DFT results

Compound  Symmetry  Functional  Result
rhombohedral Mg6 O7 Sn1  R-3m  MACE-MPA-0 (machine-learned potential)  Hill shear modulus 60.12 GPa; Hill Young's modulus EH 157.8 GPa; elastic stiffness constant C11 265.8 GPa; elastic stiffness constant C12 87.04 GPa; elastic stiffness constant C13 64.78 GPa; elastic stiffness constant C33 298.6 GPa
rock-salt copper(I) bromide  -  GFN1-xTB (tight binding)  Hill shear modulus 22.51 GPa; Hill Young's modulus EH 60.85 GPa; elastic stiffness constant C11 107.0 GPa; elastic stiffness constant C12 48.93 GPa; elastic stiffness constant C44 18.97 GPa